Compound & Space group & System & Theory & Remark & Result \\
\hline
HfO$_7$Si$_2$V & C2 & at 3 GPa & DFT (r2SCAN) & without LO-TO splitting & top zone-centre optical mode 1208 cm^-1 \\
Al$_2$InN$_3$ & I$\bar{4}$m2 & - & DFT (r2SCAN) & - & lowest zone-center optical phonon frequency (negative if imaginary) 161.4 cm^-1; average lattice thermal conductivity at 300 K 97.20 W/(m K); phonon thermal conductivity perpendicular to the c-axis at 300 K 118.1 W/(m K); direction-averaged lattice contribution to the thermal conductivity at 300 K with every element isotopically pure 97.86 W/(m K) \\
In$_2$N$_7$Sc$_3$Y$_2$ & R3m & -4.5% biaxial strain in the (0001) plane, other dimensions held & DFT-PBEsol & without LO-TO splitting & top zone-centre optical mode 672 cm^-1 \\
AuPd4 & I4/mmm & - & DFT-PBEsol & - & atomic volume 15 Å^3/atom \\